Formula  Symmetry  Method  Result
TbNiB₄  No. 139  DFT-r2SCAN  imaginary part of the interband dielectric function at 0.5 eV 46; imaginary part of the interband dielectric function at 0.75 eV 40; imaginary part of the interband dielectric function at 1 eV 22; imaginary part of the interband dielectric function at 1.25 eV 22; imaginary part of the interband dielectric function at 1.5 eV 21; imaginary part of the interband dielectric function at 2 eV 16
YPtCu₄  No. 216  DFT-r2SCAN  imaginary part of the interband dielectric function at 3 eV 12; imaginary part of the interband dielectric function at 5 eV 8.2
LaAgAu₄  No. 216  DFT-r2SCAN  imaginary part of the interband dielectric function at 0.5 eV 104; imaginary part of the interband dielectric function at 0.75 eV 54; imaginary part of the interband dielectric function at 1 eV 21; imaginary part of the interband dielectric function at 1.25 eV 22; imaginary part of the interband dielectric function at 1.5 eV 22; imaginary part of the interband dielectric function at 2 eV 15
RuRh₄Al₅  No. 123  DFT-r2SCAN  imaginary part of the interband dielectric function at 0.5 eV 45; imaginary part of the interband dielectric function at 0.75 eV 23; imaginary part of the interband dielectric function at 1 eV 21; imaginary part of the interband dielectric function at 1.25 eV 22; imaginary part of the interband dielectric function at 1.5 eV 20; imaginary part of the interband dielectric function at 2 eV 15
CaMg3Cu  Cmmm  DFT-r2SCAN  imaginary part of the interband dielectric function at 0.5 eV 86; imaginary part of the interband dielectric function at 0.75 eV 50; imaginary part of the interband dielectric function at 1 eV 32; imaginary part of the interband dielectric function at 1.25 eV 31; imaginary part of the interband dielectric function at 1.5 eV 25; imaginary part of the interband dielectric function at 2 eV 10
FeCu₂Zn  No. 99  DFT-r2SCAN  imaginary part of the interband dielectric function at 0.5 eV 92; imaginary part of the interband dielectric function at 0.75 eV 49; imaginary part of the interband dielectric function at 1 eV 27; imaginary part of the interband dielectric function at 1.25 eV 17; imaginary part of the interband dielectric function at 1.5 eV 14; imaginary part of the interband dielectric function at 2 eV 11
ordered Rh₂ZnIn₀.₅Ga₀.₅  No. 123  DFT-r2SCAN  imaginary part of the interband dielectric function at 0.5 eV 16; imaginary part of the interband dielectric function at 0.75 eV 14; imaginary part of the interband dielectric function at 1 eV 15; imaginary part of the interband dielectric function at 1.25 eV 16; imaginary part of the interband dielectric function at 1.5 eV 18; imaginary part of the interband dielectric function at 2 eV 18
CaMgGa₄  No. 187  DFT-r2SCAN  imaginary part of the interband dielectric function at 3 eV 19; imaginary part of the interband dielectric function at 5 eV 5.8